the reaction CH2OH* → CHOH* + H* on Al/Cu-terminated θ-CuAl2(101) / harmonic transition-state theory on optB88-vdW//rev-vdW-DF2 (remark: the same calculation in rev-vdW-DF2 missed its lab check on barriers) / log10 of the forward rate constant in s⁻¹ at 200 °C: -1.3 / log10 of the forward rate constant in s⁻¹ at 300 °C: 1.1 / log10 of the forward rate constant in s⁻¹ at 400 °C: 2.8 / log10 of the backward rate constant in site⁻¹ s⁻¹ at 300 °C and unit coverages: 5.6